Simulation summary

compound & space group & measured & theory & modulus of rigidity [GPa] & Young's modulus (Y) [GPa] \\
\hline
Hf9Ti11Si12 & P-62m & - & r2SCAN meta-GGA & 103 & 251 \\
Co2GaGe2 & P-3m1 & - & r2SCAN meta-GGA & 65 & 171 \\
Mg3ZnS4 & Pmn21 & - & r2SCAN meta-GGA & 23 & 62 \\
Mg6MnVO8 & Fm-3m & - & r2SCAN+U & 117 & 285 \\
NaPt8 & C2/m & - & r2SCAN meta-GGA & 70 & 191 \\
4H-InAs & P63mc & InAs (F-43m): shear modulus = 28 GPa, Young's modulus = 76 GPa (polycrystal) & r2SCAN+rVV10 & 28 & 73 \\
MgGa2I8 & C2/m & - & r2SCAN+rVV10 & 6 & 15 \\
La2W3O12 & C2/c & - & r2SCAN meta-GGA & 30 & 78 \\
Ti2TaB6 & P6/mmm & - & r2SCAN meta-GGA & 258 & 592 \\
NaAlGeSe4 & I222 & - & r2SCAN+rVV10 & 12 & 31 \\
Ca7Re8O32 & P-4 & - & r2SCAN meta-GGA & 31 & 80 \\
BaRu2Ga6 & I4/mmm & - & r2SCAN meta-GGA & 45 & 114 \\
Ti2Ru2Rh2Ga3 & I4/mmm & - & r2SCAN meta-GGA & 54 & 150 \\
Li2Ti4N5 & P-3m1 & - & r2SCAN meta-GGA & 51 & 127 \\
OsRh15Ge8 & Pm & - & DFT-LDA & 89 & 240 \\
Sr4LaSbTe2Se2 & R3m & - & r2SCAN+rVV10 & 27 & 67 \\